r2SCAN + T-matrix gives Pb on Si's site in 4H-SiC (P63mc) (4H polytype, hexagonal (h) Si site, neutral) (remark: not checked against measurements) a minimum resonant phonon-scattering frequency, sharp or broad, from the phase shifts δ(ω) of 3.4 THz.